We ran HSE06 hybrid DFT on vanadium substituting for Ta in B-Ta2O5 (space group C2/c, monoclinic) and found that its distance from the V atom to its nearest neighbour, O (charge +2) is 1.61 Å, its displacement of the V atom from the lattice site (charge +2) is 0.25 Å, its distance from the V atom to its nearest neighbour, O (charge 0) is 1.62 Å, its displacement of the V atom from the lattice site (charge 0) is 0.06 Å, its distance from the V atom to its nearest neighbour, O (charge -1) is 1.65 Å and its displacement of the V atom from the lattice site (charge -1) is 0.09 Å.